zincblende Ge0.5Si0.5, substitutional Nb impurity at the Si site (Nb_Si) by hybrid DFT (HSE06) -> displacement of the Nb atom from the lattice site (charge 0) 0.19 Å